Simulation summary

Crystal & Space group & System & Method & Lattice constant a [Å] & Lattice constant b [Å] & Lattice constant c [Å] & Density [g/cm³] & Mean distance to the nearest neighbour [Å] & Shortest distance from Si to its first shell of neighbours [Å] \\
\hline
Sn4GeSi7 & Cm & -1% uniaxial strain along [010] & r²SCAN & 18.11 & 4.067 & 8.298 & 4.161 & 2.459 & 2.369 \\